| compound | space group | system | method | result |
|---|---|---|---|---|
| Cs3AgF4 | Immm, #71 | - | RS-DDH | theoretical largest gap near EF 6.142 eV; theoretical energy separation between the highest filled and lowest empty states 6.142 eV |
| Pb6SnSe4Te3 | Cm, #8 | neutral Se-on-Pb antisite defect (SePb) (site 4 of 6), 42 atoms/cell | MGGAC | net μ_spin per cell 2 μ_B; largest single-site spin moment (m_max) 0.579 μ_B |
| Hf2NiAsP | P63/mmc, #194 | Pt atom occupying a Ni lattice site (PtNi), substitution level 1/6 | optB88-vdW | average DOS within approximately ±0.4 eV of the Fermi level 0.255 states/eV per atom |
| Ru3WNi2Cu2Al8 | Fmmm, #69 | - | PET-OMat-S (machine-learned potential) | incompressibility 156 GPa |